Computed values

reactant complex of the gas-phase ligand exchange TiHCpCl2 + AlH3 → TiH2CpCl + AlH2Cl, singlet
functional: ωB97X-D3(BJ)
Al-Cl bond distance (bond that forms during the reaction): 4.06 angstrom
bond order (Mayer) of the Al–Cl bond formed on going from reactants to products: 0.00

wurtzite zinc monoxide, Co at the Zn position, net spin 4 μB at charge +1 and 3 μB at charge 0
functional: HSE06 hybrid DFT
(+1/0) level relative to the valence band maximum: 1.10 eV
(+1/0) level's depth below the conduction band minimum: 1.45 eV

non-polar Pbcn phase of Hf<sub>0.5</sub>Zr<sub>0.5</sub>O<sub>2</sub>, clamped to the polar phase's (011) plane at +3% biaxial strain, in its own lowest orientation, one quasi-random Hf16Zr16O64 cell
functional: r2SCAN+rVV10
remark: not checked against measurements
energy difference from the polar Pca2_1 film, E − E<sub>film</sub>(Pca2_1): 68.9 meV per formula unit

In-Zn-O in the amorphous phase (In:Zn at. ratio 5:1), In atom (bonded to 5 O at 2.05 to 2.28 Å), defect-free, quenched sample 5
functional: r2SCAN meta-GGA
remark: such values missed their lab check, which had only other elements; a learned potential made the glass
¹¹⁵In quadrupolar coupling constant C_Q: -312 MHz
electric field gradient asymmetry parameter: 0.79

H-terminated Ge(111) with one H per top-layer Ge atom, reaction Ge-H* + WF6 → Ge-WF5* + HF (ligand exchange on a hydrogen-ended surface), 1.25 nm² cell
functional: transition-state theory on rev-vdW-DF2//r2SCAN+rVV10
remark: not checked against measurements
log10 of the surface reaction rate constant in s⁻¹, starting from the adsorbed state, at 300 °C: -2.7
log10 of the surface reaction rate constant in s⁻¹, starting from the adsorbed state, at 400 °C: -0.6

CuAu-type InGaAs<sub>2</sub>, In-on-As antisite, In and Ga in alternate (001) planes (the real alloy is mostly random), charge +2, atom: In with 2 Ga at 2.57 to 2.67 Å and 2 In at 3.03 Å, part of the defect
functional: r2SCAN meta-GGA
remark: the ground state's spin is unsure
net Bader charge on In in the ground state: 0.14 e

InAlP<sub>2</sub>:Zn (P-4m2, [Zn] = 6.8×10²⁰ cm⁻³, 6.25% of In sites), ordered alloy, periodic array of neutral dopants, at the undoped r2SCAN lattice, no spin-orbit coupling
functional: TASK on r2SCAN geometries
remark: not checked against measurements
valence-band shift ΔE<sub>v</sub> relative to the undoped crystal, aligned at the host cores: 0.081 eV
band-unfolding weight of the VBM state: 98 %
VBM weight on Zn: 2.4 %
change in CBM energy due to doping, with the host atom cores as reference: 0.069 eV
spectral weight retained by the conduction band edge: 100 %
projection of the CBM state onto Zn: 1.1 %

amorphous mixed oxide of indium, gallium and zinc in the atomic proportions 1:4:1, Ga atom (with a share of the trapped electrons; neighbours O at 1.91, 1.98 and 2.02 Å; nearest metal Ga at 2.65 Å; 1.55 Å from the defect) at an O vacancy holding one H (charge -1; as H on metal; the missing O was bonded to 2 Ga and 1 Zn; nearest metals Ga at 1.5 Å, Ga at 1.5 Å, Zn at 2.1 Å, Zn at 3.5 Å and Zn at 3.6 Å)
functional: HSE06 ΔSCF on r2SCAN geometries
remark: not checked against measurements; a learned potential made the glass; metals trap two of the electrons, and in HSE06 such forms are almost never as stable as charge +1; without the cell's charged background, about 0.2 eV higher per unit of positive charge
Ga 2p core-level binding energy shift relative to the Ga average in the defect-free film: -0.58 eV

quartz (silicon(IV) oxide) in P3<sub>2</sub>21, trigonal, N at the O position neighboring Al at the Si position, in its lowest form at each charge
functional: DD-r2SCAN
remark: the supercell may bias an open shell's anisotropy; depends on the cell's size; not checked against measurements
rate of change of the formation energy with equibiaxial tensile strain in (001), charge +1, Fermi level at the top of the valence band: -38 meV/%
strain derivative of the defect formation energy for uniaxial stress along [100] (tensile strain positive), charge state +1, E<sub>F</sub> at the VBM, minimum over defect orientations: -105 meV/%
formation energy change per unit tensile strain under [100] uniaxial stress, highest value over orientations, q = +1, E<sub>F</sub> at the valence band maximum: 78 meV/%

platinum in Fm-3m, cubic, substitutional V on the Pt site at the 1/2⟨110⟩ 60° dislocation, Burgers vector 1/2⟨110⟩, line along ⟨110⟩, glide plane (111), one defect per 8.3 Å of line
functional: GGA-PBEsol
remark: the same calculation in r2SCAN missed its lab check in other metals; only the best place tried, as it's hardly bound or is repelled
defect–dislocation binding energy, positive for attraction: 0.01 eV

gaseous methylsilane (SiH3Me), Si atom (bonded to 3 H and C), isolated molecule
functional: all-electron r2SCAN ΔSCF on r2SCAN+rVV10 geometries
Si 2p3/2 binding energy shift relative to Si bonded to 4 H in gas-phase SiH<sub>4</sub>: -0.47 eV

chemisorbed atomic H on an Ru(10-15) surface carrying 1.8 × 10¹⁴ cyclohexa-1,3-diene molecules per cm², 1.69 nm² cell, chd: 1,3-cyclohexadiene
functional: rev-vdW-DF2
smallest bond length between H of the adsorbate and Ru of the surface: 1.87 angstrom

interstitial O near the interface of amorphous Al2O3 on monolayer MoS2, 2.1 Å into the amorphous Al2O3 from interface 1, bonded to 1 Al + 1 O at charge +2, bonded to 2 Al + 1 H at charge -2
functional: HSE06+D3(BJ)
remark: one site in one model; the defect moves or rebonds away from this site; its depth differs with its charge; this method missed its lab check
defect effective U parameter centered on charge state 0: 1.92 eV

silver interstitial in amorphous Al<sub>2</sub>O<sub>3</sub>, charge +1, mean over cells
functional: r2SCAN meta-GGA
remark: not checked against measurements; a learned potential made the glass; a lower path may be missing; the glass settles at the lowest site, which raises the barrier
diffusion barrier for 10 Å of travel starting at the global-minimum site: 2.51 eV

single Ta adatom on monolayer h-BN under 1.5% of biaxial tension
functional: r2SCAN+rVV10
remark: functionals disagree on its spin
shortest distance to an N atom at the transition state of the lowest-barrier hop: 2.35 angstrom
height h at the TS of the most favorable hop, above the top atom of the clean surface: 2.17 angstrom
atoms-in-molecules (AIM) charge at the saddle point of the minimum-barrier hop: 0.32 e
absolute value of the Hirshfeld-projected spin moment on the adatom, easiest-hop TS: 2.44 μ_B

Co on Si's site near the interface of pseudomorphic Si0.75Ge0.25 on Si(001), 2.1 Å into the Si0.75Ge0.25 from interface 1, at a site bonded to 4 Si
functional: TASK
remark: one site in one model; one charge is only metastable; not converged with the cell's size
trap energy E<sub>T</sub> − E<sub>V</sub> for the +1/0 transition, with respect to the Si<sub>0.75</sub>Ge<sub>0.25</sub> valence band: -0.01 eV